First-principles data

Formula & Symmetry & Theory & Result \\
\hline
C$_{6}$H$_{10}$N$_{4}$ & P2$_{1}$/c, no. 14 & r2SCAN+rVV10 & electron density of states mass 6.2 m_e; effective density of conduction states at 300 K 3.9e+20 per cm³; distance to the next conduction band 0.00 eV; hole mass 2.3 m_e; hole density of states mass 2.9 m_e; effective density of valence states at 300 K 1.3e+20 per cm³ \\
Sr2Pd(OH)8 & P21/c & r2SCAN & electron density of states mass 6.3 m_e; effective density of conduction states at 300 K 3.9e+20 per cm³; distance to the next conduction band 0.00 eV; hole mass 13 m_e; hole density of states mass 17 m_e; effective density of valence states at 300 K 1.7e+21 per cm³ \\
MoCaO$_{3}$ & P$\bar{1}$, no. 2 & r2SCAN+U & electron density of states mass 4.9 m_e; effective density of conduction states at 300 K 2.7e+20 per cm³; distance to the next conduction band of its spin 0.05 eV; hole mass 4.8 m_e; hole density of states mass 8.4 m_e; effective density of valence states at 300 K 6.1e+20 per cm³ \\
ScAgTe$_{2}$ & P$\bar{4}$m2, no. 115 & r2SCAN+rVV10 & electron density of states mass 2.8 m_e; effective density of conduction states at 300 K 1.2e+20 per cm³; distance to the next conduction band 0.00 eV; hole mass 1.1 m_e; hole density of states mass 3.9 m_e; effective density of valence states at 300 K 1.9e+20 per cm³ \\
PuGdH$_{2}$I$_{4}$ & P$\bar{6}$m2, no. 187 & r2SCAN+rVV10 & electron density of states mass 5.5 m_e; effective density of conduction states at 300 K 3.3e+20 per cm³; distance to the next conduction band of its spin 0.13 eV; hole density of states mass 19 m_e; effective density of valence states at 300 K 2.1e+21 per cm³; distance to the next valence band of its spin 0.14 eV \\
Ba$_{2}$NF & R$\bar{3}$m, no. 166 & r2SCAN & electron density of states mass 1.3 m_e; effective density of conduction states at 300 K 3.7e+19 per cm³; distance to the next conduction band 2.58 eV; hole mass 4.5 m_e; hole density of states mass 13 m_e; effective density of valence states at 300 K 1.1e+21 per cm³ \\
Li3YU2Te6 & C2/m & r2SCAN+rVV10 & electron density of states mass 0.85 m_e; effective density of conduction states at 300 K 2e+19 per cm³; distance to the next conduction band of its spin 0.00 eV; hole mass 12 m_e; hole density of states mass 13 m_e; effective density of valence states at 300 K 1.1e+21 per cm³ \\
Pa$_{2}$Li$_{3}$NaSe$_{6}$ & C2/m, no. 12 & r2SCAN & electron density of states mass 4.5 m_e; effective density of conduction states at 300 K 2.4e+20 per cm³; distance to the next conduction band of its spin 0.01 eV; hole density of states mass 22 m_e; effective density of valence states at 300 K 2.5e+21 per cm³; distance to the next valence band of its spin 0.05 eV \\